Calculated properties

| Compound | System | Theory | Remark | Result |
|---|---|---|---|---|
| gaseous Ru(EtCp)Et | name: ethyl(ethylcyclopentadienyl)ruthenium | binary-encounter-Bethe (BEB) theory on G0W0 levels//ωB97X-D3(BJ) | not checked against measurements | total cross section for ionization by electron impact at 8 eV 0.584 Å²; total cross section for ionization by electron impact at 10 eV 2.17 Å²; total cross section for ionization by electron impact at 12 eV 4.06 Å²; total cross section for ionization by electron impact at 15 eV 7.86 Å²; total cross section for ionization by electron impact at 20 eV 14.8 Å²; total cross section for ionization by electron impact at 30 eV 24.5 Å² |
| (11-20) face of alpha-AlF3 | reaction Al* + F* + SiBr4(g) → AlBr* + SiFBr3(g) at a top Al atom (originally bonded to 5 F), cell area 1.39 nm² | ωB97M-V//r²SCAN+rVV10 | not checked against measurements | ΔE_uptake of the ligand -0.31 eV |
| single Nb adatom at a square-microfacet (A-type) step on the Ir(111) surface | - | RPBE | the same calculation in r2SCAN+rVV10 missed its lab check on barriers | energy barrier for adatom hops across the upper terrace 0.489 eV; diffusion barrier for hopping along the lower step edge 0.916 eV; interlayer hopping barrier E_a, upper step edge → lower terrace 1.018 eV; Ehrlich–Schwöbel barrier via hopping (saddle-point energy at the step minus that on the terrace) 0.552 eV; exchange barrier for interlayer transport down the step, measured from the upper-edge site 0.607 eV; Ehrlich–Schwoebel barrier for exchange (step-descent saddle energy minus terrace saddle energy) 0.141 eV |
| argutite (GeO2) | Ir-for-Ge substitution, charge +1, spin 1, about D2h symmetry, nucleus: O with 3 Ge at 1.88 to 1.92 Å, 3.46 Å from the atom with the most spin, mean of 4 alike | HSE06 hybrid DFT | - | ¹⁷O principal hyperfine coupling constant (smallest in magnitude) -1.04 MHz; ¹⁷O A-tensor eigenvalue of intermediate magnitude -1.70 MHz; oxygen-17 hyperfine interaction tensor eigenvalue farthest from zero -2.80 MHz; core spin-polarisation contribution to A_iso(¹⁷O) 0.30 MHz |
| amorphous Ga-Zn oxide (Ga:Zn = 2:1) | O atom (bonded to 2 Ga and 1 Zn; 3.78 Å from the defect) at interstitial H (charge +1; as a hydroxyl; nearest metals Zn at 2.3 Å, Ga at 2.4 Å, Zn at 2.5 Å, Ga at 2.7 Å and Ga at 3.2 Å) | r2SCAN meta-GGA | such values missed their lab check; a learned potential made the glass; includes a lasting rearrangement of the glass; the sign means little, as η is near 1 | NQCC C_Q for ¹⁷O 4.92 MHz; EFG tensor asymmetry 0.91 |
| transformation of CH3C(O)OOH plus Si(OH)3(SiF3) into CH3COOH plus Si(OH)3(OSiF3) under aqueous conditions | in pure water, 1 M undissociated molecules, continuum solvation only | r²SCAN-D4/SMD//B3LYP-D4 | checked against only a few measurements | ΔG_rxn at 25 °C -569.5 kJ/mol |
| 3C-GaP | Cd–O defect pair (Cd_Ga–O_P), charge -2, Cs symmetry, atom: the defect's O, with 2 Ga and 1 Cd as neighbours | r2SCAN meta-GGA | - | largest eigenvalue of the on-site force-constant matrix (all other atoms held fixed) 22.5 eV/Å²; middle eigenvalue of the on-site force-constant matrix with all other atoms held fixed 7.06 eV/Å²; on-site force constant along the softest direction (all other atoms fixed) 1.48 eV/Å² |
| HCl-mediated Sn–O bond scission in the SnO2 model cluster Sn(OH)2F-OSn(OH)3 in water | 3 additional explicit water molecules, 1 M preassociated etchant, incoming ligand binds to the metal first | ωB97M-V/SMD//B3LYP-D4 | this method missed its lab check; includes the metal's uptake of water; the metal may hold too few waters; forms with a further bridge, which can be much lower, were left out | electronic energy ΔE of the prereaction complex referenced to the free reactants -185.1 kJ/mol; electronic energy ΔE of the first TS (formation of the tin-chlorine bond) with the isolated reactants as zero -172.1 kJ/mol; electronic energy ΔE of the intact-bond intermediate with a new non-aqua ligand on the metal, measured from the isolated reactants -228.0 kJ/mol; electronic energy change from the isolated reactants to transition state 2 (Sn-O bond dissociation) -178.0 kJ/mol; relative electronic energy of the product complex (separated reactants set to zero) -195.6 kJ/mol |